Calculated properties

tetragonal cesium palladium hydride Cs2PdH4 (P42/mnm, no. 136) was studied in r²SCAN+D3(BJ)-ATM (remark: without LO-TO splitting), where its highest phonon wavenumber at q = 0 (without LO–TO splitting) equals 1871 cm⁻¹.
Within MS2, infinite-layer CaCuO2 ((110) in-plane biaxial strain of +0.8%) is found to have a mean density of states in a window of roughly ±0.2 eV centred on EF of 0.173 states/eV per atom, a Fermi velocity averaged over the Fermi surface of 6.855 10⁵ m/s, a total energy per atom referenced to zero strain of 1.470 meV atom⁻¹ and a half-trace of the in-plane stress tensor (compression negative) of 2.311 GPa.
rhombohedral intermetallic SrMg2Zn2Ga2 (R-3m, no. 166) was studied in PET-OMat-S (machine-learned potential) (remark: without LO-TO splitting), where its highest phonon wavenumber at q = 0 (without LO–TO splitting) equals 235 cm⁻¹.
Within DFT-r2SCAN, Cd2HgZnSe4 (Cm) (remark: without LO-TO splitting) is found to have a highest phonon wavenumber at q = 0 (without LO–TO splitting) of 205 cm⁻¹.